[one-shot HSE06 on r2SCAN+rVV10 orbitals and geometries] isolated slab with 8 metal-atom layers built from bulk ferroelectric Pca21 ZrO2 in the (110) orientation, polar axis: c, biaxial strain: +3%, adsorbates: none (remark: this method missed its lab check; the k-mesh can miss a band edge): ionisation energy (from the bulk band edge, mean of both faces) = 6.88 eV
[r2SCAN+rVV10] freestanding (001)-oriented rutile SnO2 (P42/mnm) film 7 cation layers thick, nothing adsorbed on either face (remark: not checked against measurements; the k-mesh can miss a band edge): ionisation energy (mean of both faces) = 6.67 eV, electron affinity (mean of both faces) = 5.53 eV, calculated band gap (counting any surface states) = 1.15 eV
[HSE06 on r2SCAN+rVV10 geometries] free-standing (001) slab of monoclinic (P21/c) HfO2 with 8 cation layers, nothing adsorbed on either face (remark: not checked against measurements; the k-mesh can miss a band edge): ionisation energy (mean of both faces) = 8.09 eV, electron affinity (mean of both faces) = 2.84 eV, calculated band gap (counting any surface states) = 5.25 eV
[one-shot HSE06 on r2SCAN+rVV10 orbitals and geometries] unsupported (101) nanosheet comprising 6 cationic layers of t-HfO2 (P42/nmc), indexed on a 3.6 × 3.6 × 5.2 Å cell, 1×2 cell, bare, doped with 2 Al for Hf and 1 O vacancy per 89 Å² cell, dopants in the middle layers (remark: not checked against measurements; the doped film is only metastable; the k-mesh can miss a band edge): ionisation energy (face with the higher vacuum level) = 7.99 eV, ionisation energy (face with the lower vacuum level) = 7.80 eV, electron affinity (face with the higher vacuum level) = 2.17 eV, electron affinity (face with the lower vacuum level) = 1.97 eV, calculated band gap (counting any surface states) = 5.82 eV
[r2SCAN+rVV10] free-standing (-111) slab of monoclinic (P21/c) Hf0.5Zr0.5O2 with 5 cation layers, alternating planes of hafnium and zirconium, uptake of 3 HCl per 44 Å² cell on each face (remark: the same calculation in HSE06 missed its lab check; sensitive to the arrangement of H; the k-mesh can miss a band edge): ionisation energy (from the bulk band edge, mean of both faces) = 8.74 eV
[one-shot HSE06 on r2SCAN+rVV10 orbitals and geometries] anatase TiO2 (112) (bulk I41/amd, free-standing slab, 2 cation layers), nothing adsorbed on either face (remark: not checked against measurements; the film left that phase as it relaxed, and what it became depends on the search; the k-mesh can miss a band edge): ionisation energy (mean of both faces) = 9.32 eV
[one-shot HSE06 on r2SCAN+rVV10 orbitals and geometries] isolated slab with 6 metal-atom layers built from bulk ferroelectric Pca21 HfO2 in the (100) orientation, polar axis c, 1×2 cell, bare, doped with 1 La for Hf and 1 interstitial H per 51 Å² cell, dopants in the middle layers (remark: not checked against measurements; the doped film is only metastable; the k-mesh can miss a band edge): ionisation energy (face with the higher vacuum level) = 8.45 eV, ionisation energy (face with the lower vacuum level) = 8.32 eV, electron affinity (face with the higher vacuum level) = 2.89 eV, electron affinity (face with the lower vacuum level) = 2.75 eV, calculated band gap (counting any surface states) = 5.56 eV
[one-shot HSE06 on r2SCAN+rVV10 orbitals and geometries] a free-standing (11-20) film of 10 cation layers cut from wurtzite (P63mc) AlN, with 3 HF taken up on each face per 27 Å² cell (remark: this method missed its lab check; sensitive to the arrangement of H; the k-mesh can miss a band edge): ionisation energy (from the bulk band edge, mean of both faces) = 7.70 eV
[HSE06 on r2SCAN+rVV10 geometries] a free-standing (0001) film of 2 cation layers cut from wurtzite (P63mc) GaN, 2×2 cell, with 1 × (N³⁻ added on the positive face and N³⁻ taken off on the negative face) per 35 Å² cell, faces named by its polarization as cut (remark: not checked against measurements; the film left that phase as it relaxed, and what it became depends on the search; the phase may yet survive in DFT; the k-mesh can miss a band edge): ionisation energy (polarization's positive face) = 5.33 eV, ionisation energy (polarization's negative face) = 5.85 eV, electron affinity (polarization's positive face) = 2.88 eV, electron affinity (polarization's negative face) = 3.41 eV, calculated band gap (counting any surface states) = 2.45 eV
[r2SCAN+rVV10] free-standing α-Al2O3(11-20) slab (corundum, R-3c) with 6 cation layers, 4.8 × 4.8 × 13.0 Å cell setting, bare surfaces, lateral lattice parameters relaxed, areas from the unrelaxed slab (remark: the same calculation in HSE06 missed its lab check; the k-mesh can miss a band edge): ionisation energy (from the bulk band edge, mean of both faces) = 8.85 eV
[one-shot HSE06 on r2SCAN+rVV10 orbitals and geometries] a free-standing (0001) film of 6 cation layers cut from α (corundum, R-3c) Ga2O3, indexed on a 5.0 × 5.0 × 13.4 Å cell, with 1 HF taken up on each face per 22 Å² cell (remark: not checked against measurements; sensitive to the arrangement of H; the k-mesh can miss a band edge): ionisation energy (mean of both faces) = 10.48 eV, electron affinity (mean of both faces) = 5.63 eV, calculated band gap (counting any surface states) = 4.84 eV